Computed values

DFT (PBEsol) run on otherwise H-covered Si(110), band of the umbrella of SiH3 bonded to Si (one mode per cell) at the reacting site before the step SiH3* → SiH* + H2(g) (at two bonded surface atoms (Si-SiH3 and Si-H)), 1.3 nm² cell (remark: not checked against measurements; rough, from few k-points) finished: total in-plane IR intensity per cell (both components added) = 160 km/mol
r²SCAN+rVV10 run on bare α-quartz SiO2(0001), closed by siloxane bridges, band of the umbrella of CH3 bonded to N (4 modes per cell) at the reacting site after the step Hf(NEtMe)4 → Hf(NEtMe)3* + NEtMe*, A_cell = 1.4 nm² (remark: not checked against measurements; the product may have lower forms) finished: IIR per cell (E ⊥ surface) = 1.9 km/mol